DFT results

With rev-vdW-DF2, we obtain for the ALD surface step CH3OH* + F* → CH3O* + HF* on Mo(110) with 7.1 nm⁻² of preadsorbed F (periodic surface cell of 1.12 square nanometres) (remark: the layer rearranges into a higher form than its reference, and a lower one may exist) a r(O···H) of the scissile bond in the transition structure of 2.16 angstrom, a H···F distance in the TS geometry (bond making) of 0.94 angstrom, a magnitude of the imaginary frequency at the transition state in the rigid-slab approximation of 303 cm⁻¹, a total net Bader charge of the adsorbed species in the TS geometry of -0.58 e and a ΔZPE‡ (forward) of -0.10 eV.